Simulation summary

compound; symmetry; case; theory; remark; formation energy [eV per atom]
PbS₃Se₂Zn₄; No. 107; -; WC; doubtful: it includes the strain energy of another functional's geometry; -0.49
Y2MnCuSi4; Amm2; -; DFT (LDA); doubtful: it includes the strain energy of another functional's geometry; -0.62
SeSn₂Te; No. 31; -; rev-vdW-DF2; -; -0.37
AuNi₂Te₆; No. 162; -; DFT-HSE06; -; -0.17
AsLi₆P; No. 187; -; BEEF-vdW; -; -0.72
Mn4Co3Ni; I4/mmm; -; DFT-HSE06; doubtful: it includes the strain energy of another functional's geometry; -0.03
NbRu₂Ta₃; No. 2; -; DFT-PBEsol; -; -0.25
C10H15N3O8; P1; -; r2SCAN+D3(BJ); -; -0.60
Sr4Ir4Ga2PbGe; I4mm; -; optB88-vdW; doubtful: it includes the strain energy of another functional's geometry; -0.51
AsBaNa; No. 189; -; DFT-r2SCAN; -; -1.08
CHf₃N₂; No. 12; C2/m order with 44% unlike pairs; DFT-PBEsol; -; -1.71
C₁₂H₈Br₂CuN₄; No. 2; -; rVV10; -; -0.06
Ge₃Ni₂Sc₂; No. 63; -; PET-OMat-S (machine-learned potential); -; -0.68
Ga₂NiRuZr₈; No. 89; -; DFT-r2SCAN; -; -0.43
MgNa₂S₄Ti; No. 121; -; DFT-r2SCAN; -; -1.47
Au₂GeO₃; No. 9; -; SevenNet-l3i5 (machine-learned potential); -; -0.60